First-principles data

formula & symmetry & theory & remark & energy of mixing from Ba2CaSnSe4 and Ba2CaSnS4 in the P2/m structure [meV/atom] \\
\hline
monoclinic Ba$_2$CaSnSeS$_3$ & Pm & r2SCAN & doubtful: the cell and its end members may not have kept one structure & 5.891 \\